gaseous MgBr(NH2)⁺ (doublet, cation of: amidobromomagnesium) was studied in ωB97X-D3(BJ), where its Mg-Br distance equals 2.261 Å, its Mg-N distance equals 2.096 Å and its Br-Mg-N angle equals 180 degrees.

gaseous MgBr (name: magnesium monobromide) was studied in ωB97X-D3(BJ), where its Mg-Br distance equals 2.352 Å.